Computed values

r2SCAN+rVV10 predicts that Tl2Np2TiSe6 (space group C2/m) has a formation energy from the elements of -1.30 eV atom⁻¹.
r2SCAN+rVV10 gives Sr3PtBi2 (space group Pnma) a formation energy from the elements of -1.02 eV atom⁻¹.
DFT (r2SCAN) gives Ca3Ag2Al9 (space group Immm) a formation energy from the elements of -0.28 eV atom⁻¹.
DFT (r2SCAN) gives Zr4AgAu3 (space group P4mm) a formation energy from the elements of -0.49 eV atom⁻¹.
DFT (r2SCAN) predicts that RuPd2Al3 (space group P4/mmm) has a formation energy from the elements of -0.88 eV atom⁻¹.
DFT (r2SCAN) gives CaMnOSe (space group Pca2_1) a formation energy from the elements of -2.11 eV atom⁻¹.
DFT (r2SCAN) predicts that ScTa5C5 (space group C2/m) has a formation energy from the elements of -0.75 eV atom⁻¹.
DFT (r2SCAN) gives Ni7PdPt3 (space group P1) a formation energy from the elements of -0.06 eV atom⁻¹.
DFT (r2SCAN) predicts that CaAg4Zn2Al (space group R-3m) has a formation energy from the elements of -0.10 eV atom⁻¹.
DFT (r2SCAN) gives Er5Pd2In4 (space group Pbam) a formation energy from the elements of -0.81 eV atom⁻¹.
DFT (r2SCAN) predicts that Ta2NiRh5 (space group Pbam) has a formation energy from the elements of -0.60 eV atom⁻¹.
r2SCAN+rVV10 gives KSn2I8 (space group C2/m) a formation energy from the elements of -0.56 eV atom⁻¹.
DFT (r2SCAN) gives Ba2LaNbO6 (space group R-3) a formation energy from the elements of -3.29 eV atom⁻¹.
DFT (r2SCAN) predicts that Na3ScNp2S6 (space group C2/m) has a formation energy from the elements of -1.94 eV atom⁻¹.
DFT (r2SCAN) gives La12Ni6Ge (space group Im-3) a formation energy from the elements of -0.29 eV atom⁻¹.
DFT (r2SCAN) predicts that Fe6Ge2P (space group P-62m) has a formation energy from the elements of -0.11 eV atom⁻¹.
DFT (r2SCAN) predicts that Ba10Ta10O21N9 (space group Pmmm) has a formation energy from the elements of -2.66 eV atom⁻¹.
DFT (r2SCAN) predicts that TiGa2 (space group Cmmm) has a formation energy from the elements of -0.48 eV atom⁻¹.
DFT (r2SCAN) predicts that MgFe2Pd9 (space group P4/mmm) has a formation energy from the elements of -0.26 eV atom⁻¹.
DFT (r2SCAN) predicts that Ga11O15N (space group P1) has a formation energy from the elements of -1.94 eV atom⁻¹.
r2SCAN+U gives Cs4CaNp3O12 (space group Im-3m) a formation energy from the elements of -2.78 eV atom⁻¹.
DFT (r2SCAN) predicts that TaGa3 (space group I4/mmm) has a formation energy from the elements of -0.20 eV atom⁻¹.
DFT (r2SCAN) predicts that Au8SnSb6 (space group P-1) has a formation energy from the elements of 0.03 eV atom⁻¹.
DFT (r2SCAN) gives RbOs3O9 (space group P6/mmm) a formation energy from the elements of -1.27 eV atom⁻¹.